First-principles data

## Cu4Al7SiO16 (space group P2/m)
r2SCAN+U results
remark: the magnetic order is undecided
maximum magnetic moment on an individual atom: 0.58 μB
μ0M: 0.13 T
magnitude of the spin polarization at the Fermi level: 100 %
E(lowest non-FM order) − E(FM): 1 meV per magnetic atom

## TaIn31S32 (space group Cm, No. 8)
r²SCAN results
remark: the magnetic order is undecided
maximum magnetic moment on an individual atom: 0.84 μB
μ0M: 0.02 T
E(lowest non-FM order) − E(FM): 0.0 meV per magnetic atom

## W8HfLu7O32 (space group P1, No. 1)
r2SCAN+U results
remark: the magnetic order is undecided
maximum magnetic moment on an individual atom: 0.84 μB
μ0M: 0.19 T

## FeYSi (space group P4/nmm, No. 129)
r2SCAN+rVV10 results
maximum magnetic moment on an individual atom: 2.75 μB
μ0M: 0.64 T
magnitude of the spin polarization at the Fermi level: 21 %
E(lowest non-FM order) − E(FM): 6 meV per magnetic atom

## ReV3In12O28 (space group Imm2, No. 44)
r2SCANh results
remark: the magnetic order is undecided
maximum magnetic moment on an individual atom: 0.58 μB
μ0M: 0.04 T
E(lowest non-FM order) − E(FM): 11 meV per magnetic atom

## Sr8Y3Cu8InNb4O32 (space group P1)
r²SCAN results
maximum magnetic moment on an individual atom: 0.52 μB
μ0M: 0.00 T

## Ru2CaBa3O9 (space group P6_3/mmc, No. 194)
r²SCAN results
maximum magnetic moment on an individual atom: 1.41 μB
μ0M: 0.00 T

## Zr7NbP16O56 (space group P-1, No. 2)
PBE0 results
remark: the magnetic order is undecided
maximum magnetic moment on an individual atom: 0.49 μB
μ0M: 0.01 T